First-principles data

DFT-r2SCAN run on Ge-doped orthorhombic Pbcn Hf0.5Zr0.5O2 with 18.8% of cation sites doped, stress-free, one quasi-random Hf13Zr13Ge6O64 cell (remark: not checked against measurements) finished: shortest cell edge in the pseudocubic setting = 4.874 Å, intermediate pseudocubic lattice parameter = 5.116 Å, longest cell edge in the pseudocubic setting = 5.580 Å
r2SCAN+rVV10 run on bare (10-10) surface of β-Si3N4, etch step CHF3(g) → CHF2 (on 1 N) + F (on 1 Si), with the surface's N-Si parted (CHF3 breaking its C-F bond), 1.32 nm² cell (remark: charges from the smooth valence density) finished: sum of the Bader charges of the atoms from the gas phase (products adsorbed) = -0.49 e